Calculations on SrTlFCl2 (#11) with mTASK yield a computed Eg^dir of 7.141 eV.
With DSH, we obtain for B2NP (P-4m2) a computed Eg^dir of 2.297 eV.
Calculations on NaSr2AsO (P4/mmm) with HSE12s yield a computed Eg^dir of 1.160 eV and a mh* (harmonic average over directions) of 0.235 m₀.
Calculations on ZnSnAs2 (I-42d) (on the lattice of ZnSnP2) with vdW-DF3-opt1 yield a computed Eg^dir of 0.287 eV. Experimentally, unstrained ZnSnAs2 (I-42d) has a band gap of 0.7 eV.